Calculated properties

Formula  Space group  Case  Functional  Remark  Result
diamond cubic Si  Fd-3m  Re on Si's site, in its lowest form at each charge  HSE06  -  hydrostatic strain-induced shift in formation energy for charge state q = +1 at ΔV/V = -1.5%, with E_F at the valence band maximum 32 meV; hydrostatic strain-induced shift in formation energy for charge state q = +1 at ΔV/V = +1.5%, with E_F at the valence band maximum -31 meV
monoclinic HfO2  P21/c, No. 14  Mo_Hf, most stable geometry for each charge state  HSE06  the supercell may bias an open shell's anisotropy; not checked against measurements  hydrostatic strain-induced shift in formation energy for charge state q = -1 at ΔV/V = -1.5%, with E_F at the valence band maximum 59 meV; hydrostatic strain-induced shift in formation energy for charge state q = -1 at ΔV/V = +1.5%, with E_F at the valence band maximum -38 meV; change in defect formation energy at -2% biaxial strain in the (001) plane for charge state -1, with the Fermi level at the VBM 82 meV; change in defect formation energy at +2% biaxial strain in the (001) plane for charge state -1, with the Fermi level at the VBM -56 meV; strain-induced shift in formation energy for charge state q = -1 with E_F at the valence band maximum, uniaxial stress along [100], ε = -1% 62 meV; strain-induced shift in formation energy for charge state q = -1 with E_F at the valence band maximum, uniaxial stress along [100], ε = +1% -60 meV
4H-SiC  P63mc, No. 186  C_Si-O_C complex, most stable geometry for each charge state  HSE06  not checked against measurements  hydrostatic strain-induced shift in formation energy for charge state q = +2 at ΔV/V = -1.5%, with E_F at the valence band maximum -191 meV; hydrostatic strain-induced shift in formation energy for charge state q = +2 at ΔV/V = +1.5%, with E_F at the valence band maximum 184 meV; change in defect formation energy at -2% biaxial strain in the (001) plane for charge state +2, with the Fermi level at the VBM -183 meV; change in defect formation energy at +2% biaxial strain in the (001) plane for charge state +2, with the Fermi level at the VBM 425 meV; change in defect formation energy at -1% strain under uniaxial stress along [100] for charge state +2, most favorable orientation, Fermi level at the VBM -38 meV; change in defect formation energy at +1% strain under uniaxial stress along [100] for charge state +2, most favorable orientation, Fermi level at the VBM 68 meV
wurtzite AlN  P63mc  C on Al's site, in its lowest form at each charge  HSE06  a charge isn't stable at this strain; not checked against measurements  change in defect formation energy at -1.5% volumetric strain under hydrostatic deformation, charge state 0 -132 meV; E_form(ε_biax = -2%) − E_form(ε_biax = 0), (001) plane, q = 0 -168 meV